Computed values

| formula | space group | system | functional | remark | result |
|---|---|---|---|---|---|
| V5Ge3 | P63/mcm | - | r2SCAN meta-GGA | doubtful | mean density of states in a window of roughly ±0.4 eV centred on E_F 0.693 states/eV per atom; spin polarisation near the Fermi level 13.65 %; highest spin magnetic moment among all atomic sites 1.116 μ_B |
| HfZr2TiTe8 | P2/m | - | r²SCAN+D3(BJ) | - | a-axis lattice constant 6.798 Å; cell length b 3.932 Å; length of lattice vector c 13.37 Å; mass per unit volume 6.645 g cm⁻³; mean nearest-neighbor separation 2.851 Å; angle between the a and c axes of the conventional cell 90.05 deg |
| Ag2CoSnS4 | I-4 | (001) plane strained biaxially by -0.5% | r2SCAN meta-GGA | - | net magnetic moment μ 0.0 μB/atom |
| FeCoIn | P63/mmc | - | r2SCAN meta-GGA | - | net magnetic moment μ 1.4 μB/atom |
| GeSi5 | P3m1 | cell parameters taken from SnSi5 | HSEsol | - | calculated bandgap energy 1.0 eV |
| C8H7PO2 | P21 | - | r²SCAN+D3(BJ) | - | mean distance between the P site and its first-shell neighbors 1.413 Å |
| Mn2In3 | P4/m | cell parameters taken from Ti2In3 | r2SCAN meta-GGA | - | net magnetic moment μ 1.6 μB/atom |
| NbFeNi | Pma2 | - | HISS | - | net magnetic moment μ 1.3 μB/atom |
| Cd4Sn4Se7Te | Pmm2 | - | HSE06 hybrid DFT | - | calculated minimum direct energy gap 0.390 eV |
| In2GaP2As | Immm | under 15 GPa pressure | r2SCAN meta-GGA | - | a-axis lattice constant 3.619 Å; cell length b 5.203 Å; length of lattice vector c 11.23 Å; mass per unit volume 6.850 g cm⁻³; mean nearest-neighbor separation 2.551 Å; smallest first-neighbour distance of indium 2.618 Å |
| D0a NbPt3 | - | (001) plane strained biaxially by +1% | PET-OMAD-S (machine-learned potential) | - | strain energy 3.943 meV per atom; average of the two in-plane principal stresses (tension taken as positive) 4.069 GPa |
| ordered Hg0.6Cd0.4S | R3m | - | HSE06 hybrid DFT | - | heat of formation -0.4 eV/atom |
| Au2Al2SeS3 | C2 | - | AK13 | - | mean electronic dielectric constant ε_∞ 6.181; n_avg (long-wavelength limit, mean over directions) 2.486 |
| W3MoS8 | Imm2 | -3% biaxial strain in the (010) plane | r²SCAN+D3(BJ) | doubtful | conduction-band effective mass 0.49 m0 |
| FePd3Ag | Cmcm | - | GGA-PBEsol | - | B_0 181 GPa |
| NbCo2Si | Fm-3m | - | HSE06 hybrid DFT | - | net magnetic moment μ 0.7 μB/atom |